Calculations on hexagonal Zr6PdTe2 [#189] with r2SCAN+SOC (remark: doubtful: it includes the strain energy of another functional's geometry) yield an E_form of -0.7 eV/atom.
With r2SCAN+D3(BJ)-ATM, we obtain for monoclinic Rb2AgCl7 [#12] an E_form of -1.2 eV/atom.
With LAK, we obtain for monoclinic CsRbIn2Br4 [#5] (remark: doubtful: it includes the strain energy of another functional's geometry) an E_form of -1.6 eV/atom.
With vdW-DF-cx, we obtain for BaSrScTiO6 [F-43m] an E_form of -3.4 eV/atom.
With r²SCAN, we obtain for orthorhombic PbSnS2 [#59] (remark: doubtful: it includes the strain energy of another functional's geometry) an E_form of -0.5 eV/atom.
Calculations on Zr4Mo4Si3Ge [Pm] with HSE06 (remark: doubtful: it includes the strain energy of another functional's geometry) yield an E_form of -0.8 eV/atom.
Calculations on monoclinic Hf5SSe9 [#8] with rev-vdW-DF2 yield an E_form of -1.4 eV/atom.
Calculations on cubic Fe5Ge3 [#229] with HSE06 (remark: doubtful: it includes the strain energy of another functional's geometry) yield an E_form of 0.3 eV/atom.